Calculated properties

- B2 Ca1 Co1 Ni1 in I$\bar{4}$m2, tetragonal: DFT-r2SCAN calcium 3d density of states at the Fermi energy per eV per calcium atom 0.27, cobalt 3d density of states at the Fermi energy per eV per cobalt atom 0.51, nickel 3d density of states at the Fermi energy per eV per nickel atom 0.19, boron 2p density of states at the Fermi energy per eV per boron atom 0.25
- As1 Ce6 Mg23 in Fm$\bar{3}$m, cubic: DFT-r2SCAN cerium 5d density of states at the Fermi energy per eV per cerium atom 1.34, cerium 4f density of states at the Fermi energy per eV per cerium atom 0.41, arsenic 4s density of states at the Fermi energy per eV per arsenic atom 0.009, arsenic 4p density of states at the Fermi energy per eV per arsenic atom 0.056
- TaNi2Cu in I4/mmm: DFT-r2SCAN tantalum 5d density of states at the Fermi energy per eV per tantalum atom 0.89, nickel 3d density of states at the Fermi energy per eV per nickel atom 0.49, copper 3d density of states at the Fermi energy per eV per copper atom 0.071
- NaBa2OsO6 in Fm-3m: DFT-r2SCAN barium 5d density of states at the Fermi energy per eV per barium atom 0.10, osmium 5d density of states at the Fermi energy per eV per osmium atom 1.71, oxygen 2p density of states at the Fermi energy per eV per oxygen atom 0.29
- Sr2Mg5Zn5 in Pmmm: DFT-r2SCAN strontium 4d density of states at the Fermi energy per eV per strontium atom 0.92, zinc 3d density of states at the Fermi energy per eV per zinc atom 0.005
- Ge3 Ir4 Mn1 Y2 in P$\bar{4}$m2, tetragonal: DFT-r2SCAN yttrium 4d density of states at the Fermi energy per eV per yttrium atom 0.64, manganese 3d density of states at the Fermi energy per eV per manganese atom 0.40, iridium 5d density of states at the Fermi energy per eV per iridium atom 0.37, germanium 4s density of states at the Fermi energy per eV per germanium atom 0.037, germanium 4p density of states at the Fermi energy per eV per germanium atom 0.35
- Au1 Hf1 Zr1 in P4/mmm, tetragonal: DFT-r2SCAN hafnium 5d density of states at the Fermi energy per eV per hafnium atom 0.29, zirconium 4d density of states at the Fermi energy per eV per zirconium atom 0.35, gold 5d density of states at the Fermi energy per eV per gold atom 0.046
- La1 Ru1 in Pnma, orthorhombic: DFT-r2SCAN lanthanum 5d density of states at the Fermi energy per eV per lanthanum atom 0.48, lanthanum 4f density of states at the Fermi energy per eV per lanthanum atom 0.037, ruthenium 4d density of states at the Fermi energy per eV per ruthenium atom 0.38
- Bi1 Ga4 Sb2 Te1 in I$\bar{4}$2m, tetragonal: r2SCAN+rVV10 tellurium 5s density of states at the Fermi energy per eV per tellurium atom 0.056, tellurium 5p density of states at the Fermi energy per eV per tellurium atom 0.28
- Hf2ZrAu in P4/mmm: DFT-r2SCAN hafnium 5d density of states at the Fermi energy per eV per hafnium atom 0.88, zirconium 4d density of states at the Fermi energy per eV per zirconium atom 0.44, gold 5d density of states at the Fermi energy per eV per gold atom 0.058
- Ga1 Ni2 Y5 in I4/mcm, tetragonal: DFT-r2SCAN yttrium 4d density of states at the Fermi energy per eV per yttrium atom 1.03, nickel 3d density of states at the Fermi energy per eV per nickel atom 0.29, gallium 4s density of states at the Fermi energy per eV per gallium atom 0.026, gallium 4p density of states at the Fermi energy per eV per gallium atom 0.65
- Ag2 Br8 Mn1 Sr1 in P2/m, monoclinic: r2SCAN+U+rVV10 silver 4d density of states at the Fermi energy per eV per silver atom 0.49, strontium 4d density of states at the Fermi energy per eV per strontium atom 0.017, manganese 3d density of states at the Fermi energy per eV per manganese atom 0.37, bromine 4p density of states at the Fermi energy per eV per bromine atom 0.44